InPbO3 (P-31m) was studied in PBEsol (remark: without LO-TO splitting), where its highest zone-center phonon frequency equals 605 cm⁻¹.
CuAu-I-type MnPd (uniaxial [110] strain of -0.75%) was studied in LDA (VWN), where its net magnetic moment equals 0.00 μB per atom.
HfTiSi (No. 46) was studied in HSE06, where its calculated band gap equals 0.00 eV.
Ti₂Ru₃IrAl₂ (No. 119) was studied in PBEsol, where its volume equals 13.7 Å³ per atom.